LDA predicts that a (0001)-oriented trigonal Cu$_4$Al surface in P$\bar{3}$m1 (20.3 Å film) has a density of electronic states g(E) within roughly 0.2 eV on either side of the Fermi level of 0.363 states/eV per atom.

PBEsol gives monoclinic scandium dioxide in C2/m a theoretical bandgap energy of 3.40 eV.